Pd3Bi2AlI2 (space group I-4m2), at 1.5 GPa by PBE+D3(BJ) -> relative volume variation -2.967 %